Cu2InAlSe2S2 [No. 1]; r²SCAN+D3(BJ)-ATM; formation energy: -0.74 eV per atom
CaGeTe2 [P4/mmm]; r2SCAN meta-GGA; formation energy: -0.91 eV per atom
AuAs [Imma]; RPA@r²SCAN (remark: doubtful: it includes the strain energy of another functional's geometry); formation energy: 0.11 eV per atom
AgGa5Te8 [No. 111]; r²SCAN+rVV10 (remark: doubtful: it includes the strain energy of another functional's geometry); formation energy: -0.35 eV per atom
K2CuGaF6 [No. 12]; DFT (PBEsol); formation energy: -2.37 eV per atom
Mo2NiSi2 [P4/mbm]; PET-OMat-S (machine-learned potential); formation energy: -0.32 eV per atom
ScLa [No. 129]; revTPSS; formation energy: 0.08 eV per atom
LuInNb2O8 [No. 8]; MACE-MPA-0 (machine-learned potential); formation energy: -2.79 eV per atom
ScAgSeTe [R-3m]; HSE06 hybrid DFT; formation energy: -1.07 eV per atom
SrOs2O6 [No. 162]; HSE06 hybrid DFT; formation energy: -1.33 eV per atom
CsRb3Te2 [No. 115]; r²SCAN+D3(BJ); formation energy: -1.21 eV per atom
LaPdSn [No. 189]; HSE06 hybrid DFT (remark: doubtful: it includes the strain energy of another functional's geometry); formation energy: -1.10 eV per atom
Al2B2P3Sb [No. 160]; HSE06 hybrid DFT; formation energy: -0.23 eV per atom
LiIrO2 [R-3m]; RPA@r²SCAN; formation energy: -1.18 eV per atom
Au2Al2SeS3 [No. 8]; DFT (PBEsol); formation energy: -0.58 eV per atom
Li2O [No. 136]; DFT (PBEsol); formation energy: -1.81 eV per atom [measured: Li2O (cubic, Fm-3m): formation enthalpy -597.9 kJ/mol, or -2.066 eV/atom (298.15 K)]